Calculated properties

Compound	Space group	Case	Functional	Remark	Result
Ba2FeBiO6	Fm-3m	(110) surface, 5.8 Å film	r²SCAN	not the ground state	IP 5.49 eV
Ag5Cu4	Fmm2	(010) surface, 17.6 Å film	r2SCAN+SOC	-	electronic density of states near the Fermi level (within about 0.2 eV) 0.251 states/eV per atom